Formula & Symmetry & Case & Functional & Atomic volume [Å^3/atom] \\
\hline
Nb$_{2}$CoIrNi$_{8}$ & #31 & SL with (m, n) = (2, 2) & DFT-PBEsol & 11.7 \\